| compound | symmetry | system | theory | remark | result | measured |
|---|---|---|---|---|---|---|
| orthorhombic tridymite (SiO2) | C222_1 | neutral vacant silicon site, 36-atom cell | PBEsol | - | theoretical largest eigenvalue gap in the neighborhood of the Fermi level 2.308 eV; theoretical occupied-unoccupied gap 0.481 eV | undoped SiO2 (quartz, P3121): band gap 9.0 eV (approximate) |
| Heusler MnNi2Al | - | (110) facet, 4.0 Å film | PBEsol | - | work function φ 4.61 eV | - |
| ZrTiSi2 | Pmc21 | - | r²SCAN | - | mean density of states in a window of roughly ±0.2 eV centred on EF 0.271 states/eV per atom | - |
| trigonal GeBi2Sb2Te7 | P3m1 | bromine-on-tellurium substitution (site 5 of 7), 1 in 21 | LDA | - | theoretical occupied-unoccupied gap 0.000 eV | - |
| Ba2SrZr2SnO9 | Cmmm | Cl substituting for O (site 2 of 4), 1 in 18 | PBE | - | energy of substitution 3.84 eV | - |
| YInAl10N12 | P-1 | - | BLYP | doubtful | reciprocal of the direction-averaged inverse hole effective mass 0.908 m_0 | - |
| Ti2Pt2GeSi | P-4m2 | neutral Pt-on-Ge antisite, under -0.75% of biaxial strain in the (001) plane, 48-atom cell | r²SCAN | - | net spin magnetisation per cell 2 Bohr magnetons; largest local spin magnetic moment μ_spin 0.193 Bohr magnetons | - |
| rhombohedral In2PSb | R3m | cadmium-on-indium substitution (next to 1 P and 3 Sb), 25% Cd | r²SCAN | - | mean density of states in a window of roughly ±0.4 eV centred on EF 0.215 states/eV per atom | - |
| rhombohedral BiAlO3 | - | (11-20) facet, 5.4 Å film | optB88-vdW | doubtful: it includes the strain energy of another functional's geometry | surface energy σ 1.15 J m⁻² | - |
| rhombohedral PbCdTe2 | R-3m | (10-10) facet, 3.9 Å film | r²SCAN | doubtful: it includes the strain energy of another functional's geometry | surface energy σ 0.36 J m⁻² | - |
| trigonal Zn2SSe | P3m1 | neutral vacant zinc site (next to 1 S and 3 Se), 36-atom cell | PBEsol | - | theoretical largest eigenvalue gap in the neighborhood of the Fermi level 1.535 eV; theoretical occupied-unoccupied gap 0.000 eV | - |
| InSb | - | slab model of the (110) surface, about 9 Å thick, with As for the outermost Sb | LDA | - | VBM depth below vacuum 4.98 eV | - |
| trigonal ZrAsBr | P3m1 | 2D sheet, 1 layer | PBE+D3(BJ) | - | mean nearest-neighbour (NN) spacing 2.693 angstrom; distance between the outermost atomic planes 3.284 angstrom; lattice parameter a 3.785 angstrom | - |
| trigonal MnNbP2 | P-3m1 | (10-10) facet, 11.5 Å film | PBE | - | work function φ 4.94 eV | - |
| tetragonal Al2AsP | P-4m2 | - | r²SCAN | - | volume per atom 21.6 Å^3/atom | - |
| monoclinic Nb2Mo3 | C2/m | (100) facet, 6.5 Å film | SevenNet-0 (machine-learned potential) | - | surface energy σ 2.90 J m⁻² | - |